Computed values

Sr2Pt4CuAs3 in P-4m2, #115
functional: r2SCAN meta-GGA
ρλ product along the least favorable axis: 26.7 ×10⁻¹⁶ Ω m²